DFT results

At the GGA-PBEsol level, Zr2HfO6 in P-3m1 shows a computed band gap of 3.33 eV.

According to GGA-PBE, PbCaHf2O6 in P4/mmm (at 3 GPa) has a lattice constant a of 5.827 Å, a lattice constant c of 4.119 Å, a density of 8.312 g/cm³, a mean distance to the nearest neighbour of 2.228 Å and a mean distance from the Pb site to its 12 nearest neighbours of 2.935 Å.

At the GW (G₀W₀@PBE) level, cubic thallium chloride in Fm-3m (uniaxially strained by +2.25% along [001]) shows a computed smallest direct gap of 4.001 eV. Measurements on unstrained TlCl (Pm-3m) find a smallest direct gap of 3.42 eV.

At the optB88-vdW level, W3MoS2Se6 in P3m1 shows a computed smallest direct gap of 1.221 eV.